Simulation summary

| crystal | symmetry | case | theory | remark | E_f [eV] | observed |
|---|---|---|---|---|---|---|
| LaPd2Zn | P63/mmc | neutral C interstitial, 32-atom cell, from the pure elements | MACE-MPA-0 (machine-learned potential) | - | 2.1 | - |
| WMoGeSi3 | Amm2 | neutral vacant Ge site, 36-atom cell, from the pure elements | PET-OMat-S (machine-learned potential) | - | 1.5 | - |
| InAlO3 | P6_3/mmc | neutral Al self-interstitial, 30-atom cell, from the pure elements | PBEsol+D3(BJ) | doubtful: it includes the strain energy of another functional's geometry | 3.8 | - |
| Ge5SiN8 | F-43m | neutral N vacancy (next to 3 Ge and 1 Si), 28-atom cell, from the pure elements | PBEsol | - | 3.4 | - |
| BaSrIn2O5 | Cc | neutral In vacancy (4-fold site), 36-atom cell, from the pure elements | PBE | - | 6.7 | - |
| HfTi2N3 | I4/mmm | neutral vacant Hf site, 30-atom cell, from the pure elements | PET-OMAD-S (machine-learned potential) | - | 3.4 | - |
| HfNb2TiSi4 | R3m | neutral vacant Si site (next to 3 Hf and 3 Ti), 32-atom cell, from the pure elements | LAK | doubtful: it includes the strain energy of another functional's geometry | 1.6 | - |
| TaC | P63mc | neutral C vacancy (site 1 of 2), 32-atom cell, Ta-rich | PBE | - | 1.2 | - |
| V2TaMoC4 | C2/m | neutral vacant C site (next to 1 Mo, 2 Ta and 3 V), 32-atom cell, from the pure elements | PBEsol | - | -0.3 | - |
| In5AlSb6 | Pmm2 | neutral vacant In site (site 3 of 3), 24-atom cell, from the pure elements | PBEsol | doubtful | 2.1 | - |
| HfSiC2 | R3m | neutral vacant Si site, 28-atom cell, from the pure elements | r2SCAN | doubtful | 6.8 | - |
| GeSb2STe3 | R3m | neutral vacant Ge site, 28-atom cell, from the pure elements | rev-vdW-DF2 | - | 1.3 | - |
| Hf2SSe2Te | P3m1 | neutral Te self-interstitial, 24-atom cell, from the pure elements | r2SCAN+D3(BJ) | - | 2.7 | - |
| Ga3AlP3As | R3m | neutral vacant Al site, 32-atom cell, from the pure elements | PET-OMat-S (machine-learned potential) | - | 4.2 | - |
| trigonal SrGe2 | - | neutral interstitial N, 27-atom cell, Sr-rich | PBE+D3(BJ) | doubtful: it includes the strain energy of another functional's geometry | 0.3 | - |
| cattierite (CoS2) | - | neutral interstitial N, 24-atom cell, Co-rich | PBEsol | - | 3.6 | - |
| InGaO3 | R3c | neutral vacant In site, 40-atom cell, from the pure elements | PBEsol | - | 8.7 | - |
| AuIn2 | P4/nmm | neutral vacant In site (next to 1 Au and 12 In), 24-atom cell, In-rich | r2SCAN+rVV10 | doubtful: it includes the strain energy of another functional's geometry | 0.6 | - |
| Cu2ZnPbS4 | I-4 | neutral vacant Cu site (site 1 of 2), 32-atom cell, from the pure elements | SevenNet-l3i5 (machine-learned potential) | - | 1.3 | - |
| α-PbO2-type GeO2 | Pbcn | neutral O interstitial, 24-atom cell, Ge-rich | PET-OMAD-S (machine-learned potential) | - | 6.5 | - |
| HgZn2S3 | P6_3mc | neutral vacant Zn site (site 2 of 2), 36-atom cell, from the pure elements | LDA | doubtful: it includes the strain energy of another functional's geometry | 4.1 | - |
| Pb4S2SeTe | P2/m | neutral vacant S site (site 2 of 2), 32-atom cell, from the pure elements | PBE | doubtful | 2.0 | - |
| Ru2Pt | R32 | neutral Ru antisite on the Pt site, 24-atom cell, Pt-rich | MS2 | doubtful: it includes the strain energy of another functional's geometry | -0.3 | - |
| 2H-CuInO2 | - | neutral interstitial Li, 32-atom cell, from the pure elements | PET-OMat-S (machine-learned potential) | - | -0.6 | - |
| ordered Mg0.5Zn0.5O | Cmmm | neutral vacant O site (site 2 of 2), 32-atom cell, from the pure elements | PBE | doubtful: it includes the strain energy of another functional's geometry | 4.8 | - |
| ordered Ta0.5Nb0.5N | P-6m2 | neutral vacant Nb site, 36-atom cell, from the pure elements | PBE | doubtful: it includes the strain energy of another functional's geometry | 3.2 | - |
| Mg2GeSiO6 | R3 | neutral vacant Ge site, 40-atom cell, from the pure elements | PET-OMat-S (machine-learned potential) | - | 9.9 | - |
| NaCuO2 | Cmcm | neutral Na self-interstitial, 32-atom cell, from the pure elements | SevenNet-0 (machine-learned potential) | - | -1.6 | - |
| hcp Zn | P6_3/mmc | neutral monovacancy, 36-atom cell, from the pure elements | PBE | doubtful: the k-mesh, or the interpolation on it, may be too coarse | 0.7 | Zn (hcp, P63/mmc): vacancy formation energy = 0.54 eV (positron annihilation) |
| WMo2ReS8 | Pmm2 | neutral vacant S site (next to 1 Mo and 2 W), 24-atom cell, from the pure elements | rev-vdW-DF2 | - | 3.3 | - |
| ZnSiO3 | C2/m | neutral vacant Si site, 30-atom cell, from the pure elements | PBE | - | 12.8 | - |
| WSSe | Pm | neutral S vacancy (site 4 of 4), 24-atom cell, from the pure elements | MACE-MPA-0 (machine-learned potential) | doubtful: it includes the strain energy of another functional's geometry | 2.9 | - |